Calculated properties

Q: What does r2SCAN give for BaBe2As2 (space group P-3m1)?
A: The G is 41.6 GPa and the tensile modulus is 103 GPa.

Task: estimate the r2SCAN+rVV10 result for Sr2Cu3O4Cl2 (space group I4/mmm).
Answer: G 33 GPa and tensile modulus 86 GPa

Task: estimate the r2SCAN result for GdRh5H4 (space group P1).
Answer: G 53 GPa and tensile modulus 144 GPa

Q: What does r2SCAN give for PaB2 (space group P6/mmm) (ISPIN = 1)?
A: The G is 203 GPa and the tensile modulus is 455 GPa.

Q: What does PBE give for TbZn (space group Pm-3m)?
A: The G is 26.5 GPa and the tensile modulus is 69 GPa.

Q: What does r2SCAN give for skutterudite NdOs4Sb12?
A: The G is 60 GPa and the tensile modulus is 151 GPa.

Q: What does r2SCAN give for Cu2Be (space group P-62m) (ISPIN = 1)?
A: The G is 69 GPa and the tensile modulus is 182 GPa.

Q: What does PBE give for Er3Mo2B10 (space group P6/mmm)?
A: The G is 196 GPa and the tensile modulus is 453 GPa.

Q: What does r2SCAN give for rock-salt NaBr (space group Fm-3m)?
A: The G is 14 GPa and the tensile modulus is 34 GPa.
In experiments on it, the shear modulus is 11.58 GPa (NaCl structure, polycrystal, 298 K, Voigt-Reuss-Hill average of single-crystal constants, from single-crystal elastic constants) and the Young's modulus is 29.26 GPa (NaCl structure, polycrystal, 298 K, Voigt-Reuss-Hill average of single-crystal constants, from single-crystal elastic constants).

Task: estimate the r2SCAN result for HfVGe (space group I4/mmm).
Answer: G 86 GPa and tensile modulus 220 GPa

Task: estimate the r2SCAN+rVV10 result for Au4HgPbP4 (space group P21/m).
Answer: G 29 GPa and tensile modulus 78 GPa

Task: estimate the r2SCAN result for Mg3Ni7B2 (space group R-3m).
Answer: G 71 GPa and tensile modulus 183 GPa

Q: What does r2SCAN give for TiVCN (space group P4/mmm)?
A: The G is 212 GPa and the tensile modulus is 510 GPa.

Task: estimate the r2SCAN+rVV10 result for Na2AuSb (space group Cmcm).
Answer: G 16 GPa and tensile modulus 41 GPa

Q: What does r2SCAN give for CaCo2Ni2B4 (space group P42mc) (ISPIN = 1)?
A: The G is 90.9 GPa and the tensile modulus is 239 GPa.

Q: What does r2SCAN give for CrNbN (space group P4/nmm)?
A: The G is 163 GPa and the tensile modulus is 395 GPa.